{"formula": "MoTiSe2Te2", "sg": "P3m1", "xc": "r2SCAN+D3(BJ)", "density of electronic states g(E) within roughly 0.4 eV on either side of the Fermi level [states/eV per atom]": 0.309}
{"formula": "cubic LiCa2Tl", "sg": "#225", "case": "Zn_Tl defect, on 1 of 8 sublattice sites", "xc": "r2SCAN", "density of electronic states g(E) within roughly 0.4 eV on either side of the Fermi level [states/eV per atom]": 0.503}